Calculated properties

DFT-r2SCAN run on AgTi₃ [Pm3̄n], -3% biaxial strain in the (001) plane finished: lowest Γ-point phonon frequency excluding acoustic modes (imaginary reported as negative) = 119.2 cm-1
DFT-PBEsol run on C₅Si₂Ta₂Zr [P3m1] finished: lowest Γ-point phonon frequency excluding acoustic modes (imaginary reported as negative) = 33.44 cm-1